DFT results

formula  space group  theory  maximum atom-resolved spin moment [μ_B]
AlEu₂Ru₂  Cmce, No. 64  PBE+U  6.740